Calculated properties

Sc6GeSe2S3 (space group C2/m), Zr substituting for Sc (site 2 of 2), 1 in 18 by DFT-PBEsol -> DOS within ~0.4 eV of EF 0.434 states/eV per atom
InPt6Cr (space group P4/mmm, #123) by HSEsol -> DOS within ~0.4 eV of EF 0.564 states/eV per atom, near-EF spin polarization 40.50 %, maximum spin magnetic moment on a single atom 3.192 μ_B
L12 AuCu3 (space group Pm-3m), Ca substituting for Cu, 1 in 24 by DFT-HSE06 -> DOS within ~0.4 eV of EF 0.247 states/eV per atom
GaZn2AuSr (space group I4mm, #107), neutral Au-on-Zn antisite, 25-atom cell by DFT-PBEsol -> DOS within ~0.4 eV of EF 0.460 states/eV per atom
Fe3O4 (ferroferric oxide) (space group Fd-3m, #227) by DFT-r2SCAN -> DOS within ~0.4 eV of EF 0.479 states/eV per atom, near-EF spin polarization -99.90 %, maximum spin magnetic moment on a single atom 3.962 μ_B [experimental value: ordered moment = 3.82 μB (for Fe, A site, polarized neutron diffraction)]
CuBa (space group R-3m, #166), neutral Cu vacancy, 28-atom cell by WC (remark: doubtful: the average over energy may be far from the value at the Fermi level itself, and can even change the other way) -> DOS within ~0.4 eV of EF 0.667 states/eV per atom
Ga6Ti10C (space group P-31m, #162), Ta atom occupying a Ti lattice site (site 1 of 3), 3.33% Ta by mBEEF -> DOS within ~0.4 eV of EF 0.853 states/eV per atom
Al2La3 (space group P4/mbm, #127), Sr atom occupying a La lattice site (6-fold site), 1 in 18 by SCAN+rVV10 -> DOS within ~0.4 eV of EF 1.113 states/eV per atom
RuNb2B2 (space group P4/mnc, #128), Ga atom occupying a B lattice site, 1 in 16 by r2SCAN+SOC -> DOS within ~0.4 eV of EF 0.525 states/eV per atom
Mn3LaGe2 (space group P63/mmc, #194) by DFT-r2SCAN -> DOS within ~0.4 eV of EF 0.835 states/eV per atom, near-EF spin polarization -46.24 %, maximum spin magnetic moment on a single atom 3.845 μ_B
AuInSn (space group Cm), Pb substituting for In (site 2 of 4), 1 in 12 by DFT-r2SCAN -> DOS within ~0.4 eV of EF 0.352 states/eV per atom
Co5Ir (space group P-62m, #189), Zn atom occupying a Co lattice site (next to 9 Co and 3 Ir), 1 in 30 by N12 -> DOS within ~0.4 eV of EF 1.273 states/eV per atom, near-EF spin polarization -21.36 %, maximum spin magnetic moment on a single atom 1.631 μ_B
A15 V3Ge, Re atom occupying a Ge lattice site, 1 in 8 by rev-vdW-DF2 -> DOS within ~0.4 eV of EF 1.137 states/eV per atom
Cu2AgI4 (space group P-42m, #111), neutral Cu vacancy, 28-atom cell by GFN1-xTB (tight binding) -> DOS within ~0.4 eV of EF 1.543 states/eV per atom
CuSO4 (copper(II) sulfate) (space group P-42c, #112), neutral interstitial O, 24-atom cell by DFT-PBEsol (remark: doubtful) -> DOS within ~0.4 eV of EF 0.220 states/eV per atom, near-EF spin polarization -29.06 %, total spin moment per cell 3.999 μ_B
Pt2B (space group P63/mmc, #194), Fe atom occupying a Pt lattice site, 1 in 16 by DFT-PBEsol -> DOS within ~0.4 eV of EF 0.537 states/eV per atom, near-EF spin polarization -12.02 %, total spin moment per cell 2.65 μ_B, maximum spin magnetic moment on a single atom 2.441 μ_B